Simulation summary

formula  symmetry  system  method  result
aluminium nitride  No. 186  struck Al lattice atom, wurtzite, coordinated by 4 N, 192-atom supercell at 0 K, recoil direction about 3° from [0001] and 3° from the direction to a bonded neighbor, impact parameter 0.1 Å with the N atom 1.9 Å ahead  r2SCAN molecular dynamics  greatest kinetic energy of any other atom (after a recoil of 11.9 eV) 6.2 eV; greatest kinetic energy of any other atom (after a recoil of 14.3 eV) 7.8 eV; greatest kinetic energy of any other atom (after a recoil of 17.2 eV) 9.8 eV; greatest kinetic energy of any other atom (after a recoil of 20.6 eV) 12.2 eV; greatest kinetic energy of any other atom (after a recoil of 24.8 eV) 15.2 eV; greatest kinetic energy of any other atom (after a recoil of 29.7 eV) 18.8 eV
AlAs  F-43m  recoiling As atom, bonded to 4 Al, 144-atom cell at 0 K, kicked along [0.75 0.4 1], 54° from pointing at a bonded neighbour, on a line that passes 1.4 Å from the As atom 3.8 Å ahead  r2SCAN molecular dynamics  greatest kinetic energy of any other atom (after a recoil of 6.91 eV) 2.2 eV; greatest kinetic energy of any other atom (after a recoil of 8.29 eV) 2.2 eV; greatest kinetic energy of any other atom (after a recoil of 9.95 eV) 2.3 eV; greatest kinetic energy of any other atom (after a recoil of 11.9 eV) 1.1 eV; greatest kinetic energy of any other atom (after a recoil of 14.3 eV) 2.4 eV; greatest kinetic energy of any other atom (after a recoil of 15.7 eV) 2.0 eV